cubic Pb2AlTaO6 [Fm-3m, #225] by DFT-r2SCAN => density 9.88 g/cm³, cohesive energy 5.85 eV/atom
V2H [P-4m2] by DFT-r2SCAN => density 5.88 g/cm³, energy above competing phases 38 meV/atom, cohesive energy 4.04 eV/atom, states at Fermi level 0.69 per eV per atom
rhombohedral NaSn2As2 [R-3m, #166] by r2SCAN+rVV10 => density 5.35 g/cm³, energy above competing phases -24 meV/atom, cohesive energy 3.16 eV/atom, states at Fermi level 0.30 per eV per atom
La4BiO4(SO4)(OH)S2 [Pc] by DFT-r2SCAN => density 5.61 g/cm³, energy above competing phases 37 meV/atom, cohesive energy 5.65 eV/atom
In6WO12 [R-3] by DFT-r2SCAN => density 7.55 g/cm³, energy above competing phases 7 meV/atom, cohesive energy 4.91 eV/atom
rhombohedral Li5BaHg2 [R-3m, #166] by DFT-r2SCAN => density 5.26 g/cm³, energy above competing phases 51 meV/atom, cohesive energy 1.60 eV/atom, states at Fermi level 0.41 per eV per atom
cubic Rb2SeCl6 [Fm-3m, #225] by r2SCAN+rVV10 => density 3.15 g/cm³, energy above competing phases -103 meV/atom, cohesive energy 2.77 eV/atom; vs measured: density 3.07 g/cm³ (cubic I1_1)
monoclinic CuZn4Te4Br [Cm, #8] by r2SCAN+rVV10 => density 5.60 g/cm³, energy above competing phases 57 meV/atom, cohesive energy 2.71 eV/atom